First-principles data

compound & system & method & remark & result \\
\hline
Ru(0001) surface with a 1/4 ML p(2×2) oxygen adlayer in hcp hollow sites & Cl atom (bonded to Si, and to Ru of the surface; Cl-Si 2.20 Å, Cl-surface Ru 2.56 Å) of intact adsorbed Si2Cl6, coverage 0.99 × 10¹⁴ cm⁻² & r2SCAN ΔSCF on r2SCAN+rVV10 geometries & its lab check passed, but had no case like this; at best metastable, as a reacted form is lower & core-level Cl 2p3/2 binding energy (from the Fermi level, calibrated to one measured line) 199.04 eV \\
clean (0001)-oriented α-Al$_{2}$O$_{3}$ surface & Cl atom (in Cl3Si; bonded to Si; one of 2 alike) of reacted SiCl4 (split into Cl3Si (on Al and O) and Cl (on Al)), coverage 0.73 × 10¹⁴ cm⁻² & HSE06 ΔSCF on r2SCAN+rVV10 geometries & its lab check passed, but had no case like this; other products may be lower & core-level Cl 2p3/2 binding energy (from the vacuum level of the adsorbate-free surface, calibrated to one measured line) 205.09 eV \\
Si(100)-(2×1), with one NH2 and one H on each dimer, and every NH2 on the same side of the row & Cl atom (bonded to Si of the surface) of reacted ClF3 (split into Cl (on Si) and 3 × F (on Si)), coverage 0.85 per nm² & PBEsol ΔSCF on r2SCAN+rVV10 geometries & other products may be lower & core-level Cl 2p3/2 binding energy (from the vacuum level of the adsorbate-free surface, calibrated to one measured line) 204.07 eV \\
SiO$_{2}$(101) (α-cristobalite, single SiOH: 4.9 nm⁻²) & Cl atom (in CHCl2HfO2; bonded to Hf; one of 2 alike) of the adsorbed product of the step O-HfCl3* + HCOOH → O-HfCl2(O2CH)* + HCl (earlier: HfCl4 binds at O-H and loses Cl as HCl), coverage 0.61 × 10¹⁴ cm⁻² & PBEsol ΔSCF on r2SCAN+rVV10 geometries & its lab check passed, but had no case like this; the product may have lower forms & core-level Cl 2p3/2 binding energy (from the vacuum level of the adsorbate-free surface, calibrated to one measured line) 204.82 eV \\
hydroxyl-covered monoclinic HfO$_{2}$($\bar{1}$11) with OH densities of 2.3 nm⁻² (terminal) and 2.3 nm⁻² (bridging) & Cl atom (in Cl2Hf; bonded to Hf) of the adsorbed product of the step O-H* + O-HfCl3* → (O)2HfCl2* + HCl (earlier: HfCl4 binds at O-H and loses Cl as HCl), coverage 0.76 × 10¹⁴ cm⁻² & HSE06 ΔSCF on r2SCAN+rVV10 geometries & its lab check passed, but had no case like this; the product may have lower forms & core-level Cl 2p3/2 binding energy (from the vacuum level of the adsorbate-free surface, calibrated to one measured line) 204.30 eV \\
clean Ir(111) surface & Cl atom (in Cl5W; bonded to W, and to Ir of the surface; one of 4 alike) of reacted WCl6 (split into Cl5W (on Ir) and Cl (on Ir)), coverage 0.98 × 10¹⁴ cm⁻² & r2SCAN ΔSCF on r2SCAN+rVV10 geometries & its lab check passed, but had no case like this; other products may be lower & core-level Cl 2p3/2 binding energy (from the Fermi level, calibrated to one measured line) 198.22 eV \\